Calculations on the gas-phase reaction e + RhF2Cl → RhFCl + F⁺ + 2e with ωB97M-V//ωB97X-D3(BJ) (remark: not checked against measurements) yield a thermochemical threshold energy at 0 K of 20.17 eV.
Calculations on the gas-phase dissociative electron attachment e⁻ + GeH2(NMe2) → GeH2⁻ + NMe2 with CCSD(T)//ωB97X-D3(BJ) (remark: not checked against measurements) yield a thermochemical threshold energy at 0 K of 1.07 eV.
Calculations on the gas-phase dissociative ionization e⁻ + SnMe3(NEt2) → SnMe3 + NEt2⁺ (rearranged) + 2 e⁻ with r²SCAN-D4//ωB97X-D3(BJ) (remark: not checked against measurements) yield a thermochemical threshold energy at 0 K of 7.65 eV.
With ωB97M-V//ωB97X-D3(BJ), we obtain for the gas-phase dissociative ionization e⁻ + Ge(OMe)4 → Ge(OMe)3 + OCH3⁺ (rearranged) + 2 e⁻ (remark: not checked against measurements) a thermochemical threshold energy at 0 K of 10.98 eV.